DFT results

## Sc<sub>2</sub>PBi (space group P6<sub>3</sub>/mmc)
PBEsol results
volume: 21.6 Å³/atom

## RuTi3Al4 (space group P4/mmm), on the lattice of RuCu3Al4
TM results
density of states within about 0.2 eV of the Fermi level: 0.781 states/eV per atom